Calculated properties

r2SCAN+SOC run on Ga6AsSb5 in R3, neutral Ga vacancy (site 2 of 4), 24-atom cell finished: calculated energy separation between the highest filled and lowest empty states = 0.000 eV
DFT-r2SCAN run on chalcopyrite AgInTe2, Mo atom occupying an In lattice site (Mo_In), 1 in 8 finished: calculated energy separation between the highest filled and lowest empty states = 0.035 eV